First-principles data

When Ba₅Hf₄Te₁₃ (I4/mmm) is calculated with DFT-PBEsol, the electronic density of states near the Fermi level (within about 0.4 eV) is 0.192 states/eV per atom.
When CoFe₁₀Pd (C2/m) is calculated with DFT-HSE06, the electronic density of states near the Fermi level (within about 0.4 eV) is 0.357 states/eV per atom, the spin polarization near the Fermi level is -41.96 % and the largest local magnetic moment (spin contribution) is 3.187 μ_B.